Calculated properties

trigonal lithium magnesium zinc phosphide Li24MgZn7P4 (#156); r2SCAN; formation energy: -0.40 eV per atom